DFT results

Q: What does r2SCAN give for Li2Ba2Pt12Ga3 in C2/m (no spin)?
A: The density is 14.11 g/cm^3, the cohesive energy of the solid is 5.06 eV/atom and the DOS(E$_{F}$) is 0.433 per eV per atom.

Task: estimate the r2SCAN+U result for orthorhombic Mn$_{3}$(BO$_{3}$)$_{2}$ (manganese orthoborate) in Pnnm.
Answer: density 4.06 g/cm^3 and energy relative to competing phases -13 meV per atom
Experimentally, it has a density of 4.09 g/cm³ (jimboite, calculated from X-ray cell).

Q: What does r2SCAN give for hexagonal LuTiO$_{3}$ in P6$_{3}$/mmc (remark: the magnetic order is undecided)?
A: The magnetization M is 0.11 μB/atom.

Task: estimate the r2SCAN+rVV10 result for rhombohedral Cd$_{2}$In$_{2}$S$_{5}$ in R3m (non-spin-polarized).
Answer: density 4.73 g/cm^3 and cohesive energy of the solid 3.31 eV/atom